Computed values

* W in place of Ga with additional H near the interface of amorphous SiO2 atop amorphous InGaZnO4 in model 2, 1.8 Å from interface 1 on the amorphous InGaZnO4 side: HSE06 (remark: one site in one model; the passivant doesn't stay bonded at the defect; this method missed its lab check) isotropic HFCC (115In) of the atom with the largest spin population, charge state +3 7386.9 MHz
* interstitial H near the interface of Al2O3 on In-terminated InP(001), 1.5 Å into the InP from interface 2, the lower cation-terminated (001) face of InP against Al2O3, bonded to 1 P at charge +1, bonded to 2 In at charge -1: HSE06 (remark: one site in one model; this method missed its lab check) isotropic HFCC (115In) of the atom with the largest spin population, charge state 0 6709.8 MHz